DFT results

Q: What does SevenNet-0 (machine-learned potential) give for tetragonal scandium cobalt ruthenium carbide Sc4CoRu3C8 (I-42m)?
A: The volume is 11.3 Å^3/atom.

Task: estimate the PBEsol result for orthorhombic CSnPb2 (Pmn21).
Answer: volume 27.3 Å^3/atom

Q: What does PET-OMat-S (machine-learned potential) give for Ni3SnSe4 (Amm2)?
A: The volume is 21.6 Å^3/atom.

Task: estimate the HSE06+D3(BJ) result for monoclinic antimony pentaselenide (C2/m).
Answer: volume 28.5 Å^3/atom